First-principles data

Task: estimate the Stillinger-Weber (force field) result for trigonal CdHgZn4S6 (space group P3m1) (remark: without LO-TO splitting).
Answer: highest zone-center phonon 458 cm-1

Task: estimate the EAM (force field) result for monoclinic NiPt2Au9 (space group C2/m).
Answer: bulk modulus 175 GPa

Q: What does M06-SX give for cubic TiVMoCu (space group F-43m)?
A: The computed band gap is 0.00 eV.

Task: estimate the r²SCAN+D3(BJ)-ATM result for LaAgOSe (space group P4/nmm) (+2% uniaxial strain along [001], other dimensions held).
Answer: computed smallest direct gap 1.666 eV

Task: estimate the HSE06 result for trigonal ScZn2 (space group P-3m1).
Answer: density of states within about 0.2 eV of the Fermi level 0.463 states/eV per atom

Task: estimate the PBEsol result for zinc-blende beryllium sulfide (+1% strain applied along the [110] axis).
Answer: lowest optical phonon at the zone centre (negative if imaginary) 565.9 cm⁻¹, mean lattice thermal conductivity at 300 K 172.5 W/(m K) and mean lattice thermal conductivity at 300 K with a single isotope of each element 189.1 W/(m K)

Task: estimate the HSE06 result for tetragonal InGa4As5 (space group I-4).
Answer: computed band gap 1.11 eV
As measured, Ga0.8In0.2As (alloy, F-43m) has a band gap of 1.13 eV (film, 300 K, direct; epitaxial single crystal on (100) GaAs, n = 1e17-1e18 cm-3, electroreflectance).

Task: estimate the r²SCAN result for orthorhombic Sr2ZnCdC4N8 (space group Amm2).
Answer: density 3.493 g/cm³, mean distance to the nearest neighbour 1.496 Å, lattice constant a 6.566 Å, lattice constant b 3.692 Å, lattice constant c 20.13 Å and mean distance from Zn to its 4 nearest neighbours 2.044 Å

Task: estimate the LDA result for triclinic TeS (space group P1).
Answer: computed smallest direct gap 0.682 eV

Task: estimate the PET-OMat-S (machine-learned potential) result for orthorhombic In4AlP5 (space group Imm2).
Answer: shear modulus (Hill average) 34.03 GPa, Young's modulus (Hill average) 86.49 GPa, highest zone-centre vibration of the computed cell 403.0 cm⁻¹, Poisson's ratio (Hill average) 0.271, Vickers hardness (empirical estimate) 5.139 GPa and longitudinal speed of sound in a polycrystal 5.058 km/s

Q: What does r²SCAN give for monoclinic YScC (space group P2/m)?
A: The computed band gap is 0.00 eV.

Q: What does r²SCAN give for monoclinic GaAl3PN3 (space group Pm)?
A: The density is 3.688 g/cm³, the mean distance to the nearest neighbour is 1.964 Å, the lattice constant a is 4.581 Å, the lattice constant b is 3.292 Å, the lattice constant c is 6.676 Å and the β of the conventional cell is 90.50 °.

Q: What does PBEsol give for orthorhombic Co2Ni2Ga3Hg (space group Fmmm)?
A: The formation energy is -0.14 eV/atom.

Task: estimate the rev-vdW-DF2 result for rhombohedral In2GaAl2Sb5 (space group R3m) (at p = 1 GPa).
Answer: computed band gap 0.00 eV

Q: What does PET-MAD-S 1.6 (machine-learned potential) give for tetragonal Cs4Li4Te3Se (space group I4mm) (remark: without LO-TO splitting)?
A: The highest zone-center phonon is 320 cm-1.

Q: What does WC give for monoclinic Sr4Br3Cl5 (space group Pm) (remark: doubtful: it includes the strain energy of another functional's geometry)?
A: The formation energy is -2.45 eV/atom.